Simulation summary

cubic KMnF3 was studied in PBEsol, where its enthalpy of formation equals -2.60 eV atom⁻¹.